Simulation summary

Pt₂IrTeSe₅ in #6, temperature: 300 by DFT-HSE06 => lattice thermal conductivity along c at 300 K by the Boltzmann equation in HSE06 5.12 W/(m K)
Pb2ZrTiO6 in I4mm, (211) surface by DFT-r2SCAN (remark: perhaps lowered by a distortion) => surface energy 1.0 J/m²
RhVO₄ (rhodium vanadate) in #109 by DFT-r2SCAN (remark: without LO-TO splitting) => highest zone-center phonon 809 cm⁻¹
Pb₂FeTaO₆ (lead iron tantalate) in #107 by DFT-HSE06 => formation energy -1.9 eV per atom
Rb2TlGaSn4 in Cc by DFT-HSE06 => calculated band gap 0.5 eV
LiGa₆Si(112̄0) in #166 by DFT-r2SCAN => surface energy 0.9 J/m²
Ni₅O₇ in #12 by r²SCAN+U => calculated least direct gap 1.33 eV
Mg₂MnF₆ in #136 by r²SCAN+U => formation energy -3.5 eV per atom